Compound	Case	Method	Remark	¹⁷O C_Q [MHz]
amorphous InGaZnO4 with a low mass density of 5.53 g cm⁻³	O atom (bonded to 1 In and 2 Ga; 2.62 Å from the defect) at an O vacancy (charge 0; the missing O was bonded to 1 In, 2 Ga and 1 Zn; nearest metals Zn at 1.5 Å, Ga at 1.7 Å, Ga at 2.3 Å, In at 2.4 Å and Ga at 3.7 Å)	LAK on r2SCAN geometries	such values missed their lab check; a learned potential made the glass	5.75